crystal & space group & case & functional & result & experiment \\
\hline
AlInN2 & R-3m & - & WC & theoretical band gap 1.67 eV & Al0.5In0.5N (alloy, wurtzite, P63mc): optical gap = 2.56 eV (film, sputtered on sapphire, degenerate n-type 10^20-10^21 cm-3, Burstein-Moss shifted) \\
SnSi3C2Ge2 & Amm2 & - & PBE+D3 & D(E) averaged from about 0.2 eV below to about 0.2 eV above EF 0.209 states/eV per atom & - \\
trigonal Cd3Zn3SSe5 & P3m1, no. 156 & - & Stillinger-Weber (force field) & second-order elastic constant C44 27.37 GPa; ν (Hill average) 0.280; longitudinal acoustic velocity (polycrystalline average) 4.435 km/s; transverse acoustic velocity vT in polycrystalline form 2.453 km/s; Debye temperature from elastic constants 279.5 K & - \\
tetragonal SiGe2C & P-4m2, no. 115 & +1% uniaxial deformation along [100] & DFT (PBEsol) & volume 16.5 Å3/atom & - \\